{"formula": "the reaction cod* + O* → cyclo[CCH2CH2CHCHCH2CH2CH]* + OH* on Rh(100)", "case": "cod: 1,5-cyclooctadiene", "xc": "harmonic transition-state theory on rev-vdW-DF2", "remark": "this method missed its lab check on barriers", "log10 of the forward rate constant in s⁻¹ (200 °C, per site at unit coverages)": 4.2, "log10 of the forward rate constant in s⁻¹ (300 °C, per site at unit coverages)": 5.7, "log10 of the forward rate constant in s⁻¹ (400 °C, per site at unit coverages)": 6.7, "log10 of the backward rate constant in s⁻¹ (300 °C, per site at unit coverages)": 2.6}